DFT results

At the r2SCAN+rVV10 level, a nanosheet of TaSnSe4 (P2/m, No. 10) (2 layers thick) (remark: doubtful: it includes the strain energy of another functional's geometry) shows a cleaving energy of 0.31 J/m2.

At the PBE+D3(BJ) level, a nanosheet of HfSeTe (P3m1, No. 156) (2 layers thick) shows a cleaving energy of 0.45 J/m2.

According to PBE+D3(BJ), a sheet of InGaSeTe (P3m1) (1 layer) has a cleaving energy of 0.19 J/m2.

According to PBE+D3(BJ), a nanosheet of PbF4 (I4/mmm, No. 139) (2 layers thick) has a cleaving energy of 0.27 J/m2.

According to PBE+D3(BJ), a nanosheet of TaWS4 (Cm, No. 8) (1 monolayer) has a cleaving energy of 0.60 J/m2.

At the PET-OMat-S+D3(BJ) (machine-learned potential) level, a nanosheet of 4H-CdI2 (P63mc, No. 186) (3 layers thick) shows a cleaving energy of 0.22 J/m2.

According to rev-vdW-DF2, a nanosheet of ZrSn2Se6 (C2/m, No. 12) (2 layers thick) has a cleaving energy of 0.30 J/m2.

At the PET-OMat-S+D3(BJ) (machine-learned potential) level, a sheet of Bi2Sb4Se3Te6 (C2/m) (2 layers) shows a cleaving energy of 0.39 J/m2.